r2SCAN run on NbAl3 [I4/mmm], Sc on Al's site, the lowest of the inequivalent sites finished: Bader charge on Sc = 1.28 e, local magnetic moment on Sc = 0 μB, Ω_rel = 7.7 Å³, minimum Sc-Nb distance = 2.81 angstrom, minimum Sc-Al distance = 2.90 angstrom